First-principles data

r2SCAN+rVV10 predicts that C$_3$H$_5$N$_2$NaO$_4$S (space group #14) has a mean Bader basin volume (Na) of 8.3 Å³, a mean Bader basin volume (C) of 9.9 Å³, a mean Bader basin volume (O) of 18.0 Å³, a mean Bader basin volume (N) of 13.5 Å³, a mean Bader basin volume (H) of 3.4 Å³ and a mean Bader basin volume (S) of 4.9 Å³.